First-principles data

## H-covered 4H-SiC(0001̄) with bilayer steps, apart from the reacting sites, reaction Cl* + H* → HCl(g) (recombinative desorption) at two neighbouring atoms of a step's edge (Si-Cl and Si-H), A = 2.62 nm² per surface cell
RPBE//r2SCAN+rVV10 results
remark: not checked against measurements
ΔE_rxn (separated products): 3.45 eV

## amorphous HfO2 with 6.7 OH per nm², reaction [C5H7O2]* + Hf(OtBu)4 → OtBu* + [C5H7O2]Hf(OtBu)3* (Hf(OtBu)4 = tetrakis(tert-butoxo)hafnium) at a full inhibitor layer of acetylacetone (enol) (bound by Hacac + OH* → C5H7O2* + H2O; 3.3 per nm²), 1.19 nm² cell
HSE06-D3(BJ)//r2SCAN+rVV10 results
remark: not checked against measurements; a product has no bond to the surface, and might desorb; one patch of a glass that a learned potential made
ΔE, separated reactants → adsorbed products: -0.86 eV

## amorphous Si₄₂C₁₀O₆₄ cell representing H-free SiOC with 9 at.% C, reaction Si-O + NH3 → Si-NH2 + H-O of one molecule with one Si-O bond, attack on the Si of an SiO4 unit at one 1.67 Å bond chosen for a low saddle point, leaving O shared by 2 Si with a bridging angle of 158°
rev-vdW-DF2 on r2SCAN+rVV10 geometries results
remark: the same calculation in r2SCAN+rVV10 missed its lab check on reaction energies; the glass is a bond-switching model
E(product) − E(empty glass) − E(free molecule): -0.51 eV

## reaction Sc(cyclo[CCHCHCHCH])(Me-amd)(Cp)* → Sc(Me-amd)(Cp)* + cyclo[CCHCHCHCH]* on Al/Sc-terminated Al3Sc(111), Me-amd: N,N'-dimethylacetamidinate
RPBE//rev-vdW-DF2 results
remark: this method puts whole depositions too far uphill
reaction energy for separately adsorbed reactants and products: -0.08 eV

## reaction Rh(acac)2* + O* → Rh(acac)* + CH3C(O)2CHC(CH3)O* on Rh(111), acac: acetylacetonate
rev-vdW-DF2 results
remark: this method puts whole depositions too far uphill
reaction energy for separately adsorbed reactants and products: 1.70 eV

## splitting of adsorbed Al(CH₃CH(CH₂)CH₃)3I into surface-bound Al(CH₃CH(CH₂)CH₃)3 and one iodine adatom on the aluminum-terminated (110) face of Al₃Ti
r2SCAN+rVV10//rev-vdW-DF2 results
remark: this method puts whole depositions too far uphill
reaction energy for separately adsorbed reactants and products: -0.19 eV

## the reaction Ru(dmpd)* + O* → Ru* + CH3C(CH2)CHC(CH3)CH2O* on Ru(0001), dmpd: 2,4-dimethylpentadienyl
RPBE//rev-vdW-DF2 results
remark: this method puts whole depositions too far uphill
reaction energy for separately adsorbed reactants and products: 1.12 eV

## the reaction SiN* → N* + Si* on Mo(321)
r2SCAN+rVV10//rev-vdW-DF2 results
remark: not checked against measurements
reaction energy for separately adsorbed reactants and products: -0.51 eV

## reaction Ti(CH3CH(CH3)O)4(NH2)* → Ti(CH3CH(CH3)O)3(NH2)* + CH3CH(CH3)O* on N/Ti-terminated TiN(100)
optB88-vdW//rev-vdW-DF2 results
remark: this method puts whole depositions too far uphill
reaction energy for separately adsorbed reactants and products: 0.11 eV

## *MoBr₄ + *SiI₃ → *MoBr₃ + *SiBrI₃ on Si-terminated Mo₃Si(110)
r2SCAN+rVV10//rev-vdW-DF2 results
remark: this method puts whole depositions too far uphill
reaction energy for separately adsorbed reactants and products: -0.22 eV

## the reaction MoH2Cp2* → MoH2(Cp)* + (Cp)* on Si-terminated tetragonal MoSi2(112)
r2SCAN+rVV10//rev-vdW-DF2 results
remark: this method puts whole depositions too far uphill; the surface itself rearranges
reaction energy for separately adsorbed reactants and products: -1.49 eV

## reaction Al(CH3CH(CH2)CH3)I2* → Al(CH3CH(CH2)CH3)I* + I* on Al-terminated θ-CuAl2(001)
optB88-vdW//rev-vdW-DF2 results
remark: this method puts whole depositions too far uphill
reaction energy for separately adsorbed reactants and products: 0.12 eV

## surface reaction CHCNC_ads → CHC_ads + CN_ads at the Al/Ir-terminated (110) surface of IrAl
optB88-vdW//rev-vdW-DF2 results
remark: not checked against measurements
reaction energy for separately adsorbed reactants and products: -0.42 eV

## the reaction CH2CO* → CH2C* + O* on Cu(111)
rev-vdW-DF2 results
remark: not checked against measurements
reaction energy for separately adsorbed reactants and products: 0.54 eV

## otherwise clean Ge(001)-2×1 with one Sb atom as the first atom's dimer partner, reaction H* + H* → H2(g) (recombinative desorption) at neighbouring atoms of two dimers in one row (Ge-H and Ge-H), A = 2.56 nm² per surface cell
rev-vdW-DF2//r2SCAN+rVV10 results
remark: not checked against measurements
ΔE_rxn (separated products): 0.88 eV
reaction energy to the adsorbed products, before desorption: 0.82 eV
ΔE_des of the gaseous product: 0.06 eV

## the reaction SiH3N(CH3)2* → SiH2N(CH3)2* + H* on Si-terminated Mo5Si3(110)
optB88-vdW//rev-vdW-DF2 results
remark: not checked against measurements
reaction energy for separately adsorbed reactants and products: -0.73 eV

## otherwise hydrogen-terminated Si(110) surface, reaction SiH2CH3* + H* → SiH2* + CH4(g) (elimination from an adsorbed fragment; the group's CH3 leaves with the other site's H) at two bonded surface atoms (Si-SiH2CH3 and Si-H), in-plane supercell area of 1.25 nm²
RPBE//r2SCAN+rVV10 results
remark: not checked against measurements
reaction energy (to the separated products, at the best site found): 1.02 eV

## the reaction SiF3N(CH3)2* → N(CH3)2* + SiF3* on Si-terminated MnP-type RhSi(011) (axes b < a < c)
r2SCAN+rVV10//rev-vdW-DF2 results
remark: not checked against measurements
reaction energy for separately adsorbed reactants and products: -0.52 eV

## SiHCl₂* ⟶ SiCl₂* + H* at the Si-terminated (011) facet of IrSi (lattice constants b < a < c)
r2SCAN+rVV10//rev-vdW-DF2 results
remark: not checked against measurements
reaction energy for separately adsorbed reactants and products: -0.38 eV

## CH₂NH₂* → CH₂* + NH₂* on Si-terminated PtSi(011) (b < a < c)
rev-vdW-DF2 results
remark: not checked against measurements
reaction energy for separately adsorbed reactants and products: -0.38 eV

## model SiOCH: methylated a-SiO₂, 2.8 Si-CH₃ nm⁻², 1.4 OH nm⁻², reaction O-H* + Ru(cymene)(chd) → O-Ru(chd)(cymene·H)* (Ru(cymene)(chd) = (1,3-cyclohexadiene)(p-cymene)ruthenium) at a full inhibitor layer of acetic acid (bound by AcOH + OH* → C2H3O2* + H2O; 0.7 per nm²), A = 1.45 nm² per cell
ωB97M-V//r2SCAN+rVV10 results
remark: not checked against measurements; one patch of a glass that a learned potential made; the slab may have a lower form
ΔE, separated reactants → adsorbed products: 0.74 eV

## the reaction Ta((CH3)3CN)(N(CH3)2)3(NH2)* → Ta((CH3)3CN)(HN(CH3)2)(N(CH3)2)2(NH)* on N-terminated ε-TaN(10-11)
rev-vdW-DF2 results
remark: this method puts whole depositions too far uphill
reaction energy for separately adsorbed reactants and products: -0.03 eV

## the reaction RuO3(OH)* → RuO4* + H* on Al-terminated RuAl(100)
r2SCAN+rVV10//rev-vdW-DF2 results
remark: this method puts whole depositions too far uphill; the surface itself rearranges
reaction energy for separately adsorbed reactants and products: 0.68 eV

## COH* dissociation to OH* + C* on δ-Ni₂Si(100) (Ni termination, b < a < c setting)
RPBE//rev-vdW-DF2 results
remark: not checked against measurements
reaction energy for separately adsorbed reactants and products: -0.21 eV

## surface reaction CH₃N(CH₂)CH₂CH₂N(CH₃)CH₃_ads → CH₃N(CH₃)CH₂CH₂NCH₃_ads + CH₂_ads at the Ni/Si-terminated (111) surface of NiSi
r2SCAN+rVV10//rev-vdW-DF2 results
remark: not checked against measurements
reaction energy for separately adsorbed reactants and products: -1.03 eV

## β-Si3N4(0001) with 6.0 NH2 and 6.0 NH per nm², etch step (*N)SiF3 + H2O(g) + H2O(g) → *NH + H2O(g) + SiF3(OH)(g) (H2O breaking the last Si-N back bond, with a second H2O as the proton's relay; once the site has reacted with 2 HF; the site also has a dative bond), 1.50 nm² cell
ωB97M-V//r2SCAN+rVV10 results
remark: not checked against measurements; other bonds change too; the reference surface relaxed to a lower form
energy of reaction between the separated reactants and the separated products: -0.16 eV

## dissociation of adsorbed SiFI₂ into SiFI* and I* on Si-terminated C54 TiSi₂(111)
optB88-vdW//rev-vdW-DF2 results
remark: not checked against measurements
reaction energy for separately adsorbed reactants and products: -0.09 eV

## fluorinated anatase TiO2(101), with 5.2 terminal F and 5.2 bridging F per nm², etch step *TiF2 + *O + HF(g) + H2O(g) → *TiF2-F + *O-H + H2O(g) (HF splitting its H-F bond over TiF2 and O, with H2O as the proton's relay), surface area of 1.16 nm² per cell
r2SCAN+rVV10 results
remark: not checked against measurements; the product is barely a minimum
reaction energy from the separated reactants to the adsorbed products, before desorption: -0.34 eV
energy change on desorption of the gaseous product: 0.76 eV

## *Ta(CH₃)₃Cl₂ + *AlI₂ → *Ta(CH₃)₃Cl + *AlClI₂ on Al-terminated Al₃Ta(110)
rev-vdW-DF2 results
remark: this method puts whole depositions too far uphill; an adsorbed state has a lower form, perhaps behind a barrier
reaction energy for separately adsorbed reactants and products: -2.22 eV

## the reaction CCH2CHCCCH2CHC* → CCHCH2CCCHCHC* + H* on Ir(111)
optB88-vdW//rev-vdW-DF2 results
remark: not checked against measurements
reaction energy for separately adsorbed reactants and products: -0.25 eV

## MoN(PF₃)* dissociation to Mo(PF₃)* and N* on β-Mo₂N(001) (Mo/N termination)
rev-vdW-DF2 results
remark: this method puts whole depositions too far uphill
reaction energy for separately adsorbed reactants and products: 0.32 eV

## 2×1-reconstructed Si₀.₅Ge₀.₅(100) surface, one Cl per dimer atom, etch step (*Si)2(*SiCl)GeCl + H(g) → (*Si)2GeHCl + *SiCl• (H• breaking the Ge-Si dimer bond, from the Ge side), Ge site with initial d(Ge–Cl) = 2.16 Å and d(Ge–Si) = 2.40, 2.41, 2.46 Å, 1.22 nm² supercell
RPBE//r2SCAN+rVV10 results
remark: not checked against measurements; one random arrangement of the alloy; other bonds change too
E(product) − E(separated reactants): -1.05 eV